Computed values

[r2SCAN meta-GGA] rutile-type F2Pd in P42/mnm: largest local moment = 1.33 Bohr magnetons, magnetisation μ_0M = 0.00 T, E(lowest non-FM order) − E(FM) = -121.2 meV per magnetic atom